First-principles data

Formula & Space group & Case & Theory & Formation energy [eV/atom] \\
\hline
Fe0.25Mn0.75Si & P2_13 & disordered solid solution & r2SCAN & -0.31 \\